4H-SiC (P63mc), vanadium (V, which isn't a vacancy) on Si's site next to interstitial H, 4H polytype, charge 0, spin 1, on the quasi-cubic site of Si, about Cs symmetry, nucleus: C with 3 Si at 1.84 Å and 1 V at 1.97 Å, 1.97 Å from the atom with the most spin, mean of 2 alike by DD-PBE0 on HSE06 geometries → isotropic ¹³C hyperfine coupling a -10.2 MHz, axial ¹³C hyperfine coupling b (A∥ = a + 2b) 1.52 MHz, net spin on the atom (in its Voronoi cell) 0.001 electrons
surface reaction SiH2I2* → SiH2I* + I* on the (100) face of δ-Ni2Si (lattice axes ordered b < a < c) with Ni termination and 22.9 preadsorbed Ni per nm², 1.05 nm² of surface per periodic cell by rev-vdW-DF2 (remark: this method missed its lab check on clean surfaces' barriers; the saddle is mainly another motion than the bond's breaking; it binds differently on the clean surface; further bonds break past the saddle) → energy of the transition state less that on the clean surface, both relative to the gas 0.79 eV
Sn at the bcc Mo Σ19(116)[1-10] STGB, substitutional at Mo site, 1.63 solute atoms/nm² by r²SCAN + Landauer transport (remark: this method missed its lab check on pure metals' clean boundaries; may not be converged) → specific resistance added to the clean boundary's 0.034 fΩ m², specific resistance 0.885 fΩ m², mean electron reflection probability 52.2 %, Landauer conductance per area 0.5897 ×10¹⁵ S/m²
Ti5Si3 (P63/mcm), Ge migration by the vacancy mechanism, starting from Ge on Ti's site and a vacancy of Ti, whose lowest pair has Ge moved to Si's site, rich limits set by the pure elements or spontaneous vacancies, ignoring other compounds by optB86b-vdW on r²SCAN geometries (remark: the same calculation in r2SCAN missed its lab check; an upper bound; diffusion in real samples may be far faster) → activation energy of diffusion with equilibrium vacancies (Ti-rich) 4.85 eV, activation energy of diffusion with equilibrium vacancies (Si-rich) 3.61 eV
low quartz (SiO2), (Hf_Si + Zr_Si) complex, charge +1, spin 1/2, about C1 symmetry, nucleus: Si with 4 O at 1.59 to 1.63 Å, 3.53 Å from the atom with the most spin by HSE06 (remark: the isotropic part lacks core polarization) → principal ²⁹Si hyperfine value (smallest in size) 2.04 MHz, principal ²⁹Si hyperfine value (middle in size) 3.01 MHz, principal ²⁹Si hyperfine value (largest in size) 3.36 MHz
OsAl (Pm-3m), Mn migration by the vacancy mechanism, on Al's site, paired with a vacancy of Al by PBEsol on r²SCAN geometries (remark: the same calculation in r2SCAN missed its lab check) → activation energy of diffusion at a fixed vacancy concentration 4.84 eV
O3 adsorbed on Rh(211) precovered with 1.7 hfac per nm², 1.78 nm² cell, hfac: hexafluoroacetylacetonate by rev-vdW-DF2 (remark: it may split as it lands; the layer has a lower arrangement that the search missed; the search may have missed a lower arrangement of the layer) → shortest bond from adsorbate O to surface Rh 1.93 Å, longest O-O bond length within the adsorbate 1.40 Å
diamond cubic Si (Fd-3m), Au on Si's site next to interstitial Li, charge +1, spin 3/2, about C3v symmetry, nucleus: Si with 3 Si at 2.34 Å and 1 Au at 2.42 Å, 2.42 Å from the atom with the most spin by r²SCAN on HSE06 geometries (remark: the ground state is unsure) → net spin on the atom (in its Voronoi cell) 0.242 electrons
Mn monomer on Pt(100) by transition-state theory on r²SCAN+rVV10 (remark: this method missed its lab check on barriers; the prefactor is assumed, and may be tenfold off) → rate per path of exchange with a surface atom (25 °C) 0.53 s⁻¹, rate per path of exchange with a surface atom (100 °C) 200 s⁻¹, rate per path of exchange with a surface atom (250 °C) 180000 s⁻¹, rate per path of exchange with a surface atom (400 °C) 7.8e+06 s⁻¹
sinoite (Si2N2O), Ge_Si center, spin state with total moment 0 μB for defect charge 0 and 1 μB for defect charge -1 by HSE06 + one-dimensional multiphonon theory (remark: one charge is never the lowest (negative U); from an extrapolated curve; such values missed their lab check badly, and real capture can be far faster) → direct multiphonon capture cross-section at 300 K (electron capture at charge 0) 3.6e-18 cm², direct multiphonon capture cross-section at 150 K (electron capture at charge 0) 1.1e-20 cm², direct multiphonon capture cross-section at 450 K (electron capture at charge 0) 4.7e-17 cm², direct multiphonon capture coefficient at 300 K (electron capture at charge 0) 6.3e-11 cm³/s, activation energy of the capture cross-section near 300 K (electron capture at charge 0) 0.19 eV
nitrogen vacancy near the interface of (0001)-oriented GaN with HfO2, 1.5 Å into the GaN from interface 1 (Ga-face (0001) GaN against HfO2), site bonded to 4 Ga by HISS (remark: one site in one model; the defect moves or rebonds away from this site; includes a wider rearrangement of the stack; the same calculation in HSE06 missed its lab check) → effective correlation energy U (charge +1) 3.50 eV, effective correlation energy U (charge 0) -2.16 eV
adsorbate-free Cu2O(111), recoil ejection of O from the surface, 1.24 nm² slab at 0 K, O launched along the outward normal from 1.14 Å below the top atom, 4 bonds to substrate Cu by PBEsol on r²SCAN geometries (remark: not checked against measurements) → frozen-atom removal energy (to take neutral O far away with every atom frozen) 7.13 eV
CH3CH2CH2N(CH3)CH3/NiSi(010) (Ni/Si-terminated, axis convention b < a < c) by r²SCAN+rVV10//rev-vdW-DF2 (remark: the same calculation in rev-vdW-DF2 missed its lab check on binding energies) → harmonic free energy of adsorption at 10 Pa (200 °C) -0.11 eV, harmonic free energy of adsorption at 10 Pa (300 °C) 0.17 eV, harmonic free energy of adsorption at 10 Pa (400 °C) 0.45 eV
MgO(100)-supported Fe_5 cluster (bare support), lowest total energy among the structures sampled, no cluster-surface reaction by rev-vdW-DF2 (remark: the same calculation in r2SCAN+rVV10 missed its lab check) → binding energy per atom against isolated adatoms (positive if bound) 1.53 eV, energy per atom relative to the bulk metal 2.06 eV, binding energy per atom against free atoms (positive if bound) 2.97 eV, energy to split into adsorbed clusters of 3 and 2 atoms 3.05 eV
fluorinated bixbyite In2O3(111), with 3.4 bridging F per nm², Si atom (in C3H9Si; bonded to 3 C, and to F of the surface) of reacted SiMe3Cl (split into C3H9FSi (with F from the slab, with no bond to the surface) and Cl (on In)), coverage 0.56 per nm² by HSE06 ΔSCF on r²SCAN+rVV10 geometries (remark: not checked against measurements; other products may be lower) → core-level Si 2p3/2 binding-energy shift (relative to Si bonded to 3 C and Cl in gaseous SiMe3Cl) 0.29 eV
TaSi2 (P6222), free-standing 0.22 nm thick (0001) film, 1 atomic layer by PBEsol on rescaled r²SCAN geometries (remark: this method missed its lab check on elements' work functions; the relaxation wasn't fully converged) → work function 4.88 eV
amorphous oxide of In and Ga in the atomic ratio 2:1, O atom (bonded to 2 In and 1 Ga; 2.45 Å from the defect) at interstitial H (charge -1; as H on metal; nearest metals In at 1.9 Å, In at 2.3 Å, Ga at 3.0 Å, Ga at 3.1 Å and In at 3.2 Å) by LAK on r²SCAN geometries (remark: such values missed their lab check; a learned potential made the glass; usually not the lowest form at this charge) → quadrupole coupling C_Q of ¹⁷O 5.30 MHz
amorphous In-Ga oxide (In:Ga = 1:2), Ga atom (bonded to 4 O; 2.42 Å from the defect) at interstitial H (charge +1; as a hydroxyl; nearest metals Ga at 2.4 Å, Ga at 2.4 Å, Ga at 3.0 Å, Ga at 3.1 Å and In at 3.4 Å) by LAK on r²SCAN geometries (remark: such values missed their lab check; a learned potential made the glass) → quadrupole coupling C_Q of ⁷¹Ga 19.1 MHz
Sc incorporated at one Si lattice site lying 2.1 Å under the mixed Ru/Si termination of CsCl-type RuSi(110) by RPBE on rescaled rev-vdW-DF2 geometries (remark: the same calculation in rev-vdW-DF2 missed its lab check on pure metals) → substitution energy (Sc taken from solid Sc, Si returned to solid Si) -0.50 eV, segregation energy (from the like site 4.2 Å deep, negative if this site is favored) 0.09 eV
amorphous In-Zn oxide (In:Zn = 1:3), defect-free by LAK on r²SCAN geometries (remark: such values missed their lab check; a learned potential made the glass) → mean size of the quadrupole coupling C_Q of ⁶⁷Zn (highest of 7 quenched samples) 21.8 MHz, scatter (1σ) of the mean size of the quadrupole coupling C_Q of ⁶⁷Zn (over 7 quenched samples) 0.9 MHz
zinc-blende GaAs, (Ga_As + Zn_Ga) complex, charge 0, spin 1/2, about Cs symmetry, nucleus: Ga with 1 Ga at 2.40 Å and 3 As at 2.44 to 2.49 Å, 2.4 Å from the atom with the most spin by r²SCAN on HSE06 geometries (remark: probably depends on the cell's size; rough, as it's sensitive to the k-mesh; the isotropic part lacks core polarization; in a test radical the isotropic part was over 25% off the all-electron value) → isotropic ⁶⁹Ga hyperfine coupling a -52.3 MHz, axial ⁶⁹Ga hyperfine coupling b (A∥ = a + 2b) -1.35 MHz
pristine GaN (10-10) facet, F atom (bonded to Mo, and to Ga of the surface; F-Mo 2.10 Å, F-surface Ga 1.95 Å) of intact adsorbed MoF6, at a coverage of 1.01/nm² by r²SCAN+rVV10 → height above the adsorbate-free surface's top heavy atom 1.6 Å
the second transition state in the aqueous cleavage of the Si-Si bond of SiF3-Si(OH)3 (a cluster model of silicon) by HF, 3 further explicit waters, etchant at 1 mol/L, associative path; at this point: Si-Si breaks and H transfer by B3LYP-D4/C-PCM → Si-Si distance (bond to the leaving group) 3.750 Å, magnitude of the imaginary frequency 48 cm-1
aqueous Ga(NH2)2(NH3)-NHGa(NH2)2(NH3) + F⁻ reaction (Ga–N cleavage, GaN cluster model), extra explicit waters: 3, etchant: 1 M, path: new group binds to the metal first by ωB97M-V/C-PCM//B3LYP-D4 (remark: this method missed its lab check; the change with temperature is unreliable; the metal has fewer neighbors than in many solids, so may react far more easily than its film; the metal may hold too few waters; ωB97M-V's barriers on metals are below measured ones; forms with a further bridge, which can be much lower, were left out) → log10 of the Eyring rate per bond in s⁻¹ (80 °C, 1 mol/L of etchant) 5.0
gaseous SnMe(OH)2, name: dihydroxo(methyl)tin by G0W0@ωB97X-D3(BJ)//ωB97X-D3(BJ) (remark: not checked against measurements) → binding energy of occupied level 13 (counted from the highest, with levels of like energy grouped) 22.6 eV, binding energy of occupied level 14 (counted from the highest, with levels of like energy grouped) 29.7 eV, binding energy of occupied level 15 (counted from the highest, with levels of like energy grouped) 30.1 eV
sapphire (Al2O3), (Ge_Al + Zn_Al) complex, lowest-energy configuration for each charge state by HSE06 (remark: the supercell may bias an open shell's anisotropy; not checked against measurements) → slope of the formation energy with tensile biaxial strain in the (001) plane (charge +1, Fermi level at the valence band top) -74 meV/%, slope of the formation energy with tensile strain under uniaxial stress along [100] (charge +1, Fermi level at the valence band top, minimum over orientations) -50 meV/%, slope of the formation energy with tensile strain under uniaxial stress along [100] (charge +1, Fermi level at the valence band top, maximum over orientations) -6 meV/%
AlSb (F-43m), Pd on Al's site by r²SCAN+rVV10 with HSE06 band edges → zero phonon line (electron capture at charge 0) 0.97 eV, relaxation energy (electron capture at charge 0) 0.17 eV, mean phonon energy (electron capture at charge 0) 24 meV, lower bound on the Huang Rhys factor (electron capture at charge 0) 6.9, classical barrier to nonradiative capture (electron capture at charge 0) 0.97 eV, emission width at 300 K (electron capture at charge 0) 0.23 eV
cubic AlAs, C_As center, charge -1, Td symmetry, atom: the defect's C, with 4 Al as neighbours by r²SCAN → single-atom (Einstein) wavenumber (stiffest axis, with all other atoms held) 567 cm-1, single-atom (Einstein) wavenumber (middle axis, with all other atoms held) 567 cm-1, single-atom (Einstein) wavenumber (softest axis, with all other atoms held) 567 cm-1
[TiO(H2O)5]²⁺ + C4H6O5 ⇌ [TiO(C4H6O5)(H2O)4]²⁺ + H2O in water, ligand, in any protonation state: L-malate by PBE0-D3(BJ)/SMD//B3LYP-D4 with 12 explicit outer waters (remark: not checked against measurements, and ωB97M-V/SMD's mean absolute error on binding constants is 2.5 log units) → log10 of the equilibrium constant at 25 °C -0.1
near-interface oxygen vacancy in a-La2O3/a-HfO2, 5.7 Å into the amorphous La2O3 from interface 1, total charge +1, reaction: H in the O vacancy → the vacancy + H on a nearby anion by r²SCAN (remark: one path at one site in one model; may include a change elsewhere in the stack; a lower spin state wasn't relaxed; not checked against measurements) → forward barrier 2.23 eV, reverse barrier 0.26 eV, reaction energy (final less initial state) 1.98 eV
amorphous 3:1:1 indium-gallium-zinc oxide, metal with a share of the trapped electrons at interstitial H (charge -1; with two electrons trapped on metals) by LAK on r²SCAN geometries (remark: such values missed their lab check; a learned potential made the glass; most sites may ionize in a larger cell; most sites include a lasting rearrangement of the glass; most sites are probably less stable than at charge +1) → size of the quadrupole coupling C_Q of ⁷¹Ga (mean over 9 sites where that is Ga) 23.0 MHz, size of the quadrupole coupling C_Q of ⁷¹Ga (lowest of 9 sites where that is Ga) 11.0 MHz, size of the quadrupole coupling C_Q of ⁷¹Ga (highest of 9 sites where that is Ga) 40.1 MHz, scatter (1σ) of the size of the quadrupole coupling C_Q of ⁷¹Ga (over 9 sites where that is Ga) 10.2 MHz
amorphous oxide of Ga and Zn in the atomic ratio 1:1, Zn atom (bonded to 4 O and 1 H; to 5 O without the defect; 1.69 Å from the defect) at interstitial H (charge -1; as H on metal; nearest metals Zn at 1.7 Å, Zn at 1.7 Å, Ga at 3.1 Å, Ga at 3.2 Å and Ga at 3.4 Å) by r²SCAN (remark: such values missed their lab check; a learned potential made the glass; usually not the lowest form at this charge) → quadrupole coupling C_Q of ⁶⁷Zn 22.8 MHz, field-gradient asymmetry η 0.44